An O atom (bonded to 2 Ga and 1 Zn; 2.73 Å from the defect) at an O vacancy holding two H (charge 0; as two H on metals; the missing O was bonded to 2 Ga and 1 Zn; nearest metals Zn at 1.9 Å, Ga at 1.9 Å, Ga at 2.1 Å, Ga at 3.0 Å and Ga at 3.1 Å) in amorphous indium gallium zinc oxide with an atomic ratio of In:Ga:Zn = 1:1:4 was studied in DFT (r2SCAN) (remark: not checked against measurements; a learned potential made the glass; includes a lasting rearrangement of the glass; with the core hole its sign may differ), where its O 1s binding energy shift in the initial-state approximation, relative to the O mean in the pristine film equals 0.20 eV and its defect-induced initial-state shift in the O 1s binding energy of the same atom equals 0.25 eV.
An O atom (bonded to 3 In; 2.88 Å from the defect) at interstitial H (charge -1; as a hydroxyl; nearest metals Zn at 2.5 Å, In at 2.8 Å, In at 2.8 Å, Ga at 3.0 Å and Ga at 3.1 Å) in amorphous indium gallium zinc oxide with an atomic ratio of In:Ga:Zn = 4:1:1 was studied in DFT (r2SCAN) (remark: not checked against measurements; a learned potential made the glass; it may ionize in a larger cell; metals trap two of the electrons, and in HSE06 such forms are almost never as stable as charge +1; without the cell's charged background, about 0.2 eV higher per unit of positive charge; with the core hole its sign may differ), where its O 1s binding energy shift in the initial-state approximation, relative to the O mean in the pristine film equals -0.10 eV and its defect-induced initial-state shift in the O 1s binding energy of the same atom equals 0.11 eV.
An O atom (bonded to 2 In, 1 Ga and 1 Zn; 3.14 Å from the defect) at interstitial H (charge +1; as a hydroxyl; nearest metals Zn at 2.3 Å, Zn at 2.5 Å, In at 2.7 Å, Ga at 2.9 Å and Ga at 3.0 Å) in amorphous In-Ga-Zn oxide (In:Ga:Zn = 2:2:1) was studied in DFT (r2SCAN) (remark: not checked against measurements; a learned potential made the glass; includes a lasting rearrangement of the glass; without the cell's charged background, about 0.2 eV higher per unit of positive charge; with the core hole its sign may differ), where its O 1s binding energy shift in the initial-state approximation, relative to the O mean in the pristine film equals 0.13 eV and its defect-induced initial-state shift in the O 1s binding energy of the same atom equals 0.06 eV.
An O atom (bonded to 2 Ga and 1 Zn; 2.78 Å from the defect) at interstitial H (charge -1; as a hydroxyl; nearest metals Zn at 2.3 Å, Ga at 2.5 Å, Ga at 2.5 Å, Zn at 2.6 Å and Zn at 2.8 Å) in amorphous indium gallium zinc oxide with an atomic ratio of In:Ga:Zn = 2:1:2 was studied in DFT (r2SCAN) (remark: not checked against measurements; a learned potential made the glass; metals trap two of the electrons, and in HSE06 such forms are almost never as stable as charge +1; without the cell's charged background, about 0.2 eV higher per unit of positive charge; with the core hole its sign may differ), where its O 1s binding energy shift in the initial-state approximation, relative to the O mean in the pristine film equals 0.06 eV and its defect-induced initial-state shift in the O 1s binding energy of the same atom equals -0.37 eV.